{"formula": "ZrRb₂O₃", "sg": "Cmcm, no. 63", "xc": "r2SCAN meta-GGA", "conduction-band effective mass [m_e]": 0.48}
{"formula": "In3I2Cl", "sg": "Cmcm", "xc": "r2SCAN+rVV10", "conduction-band effective mass [m_e]": 0.32}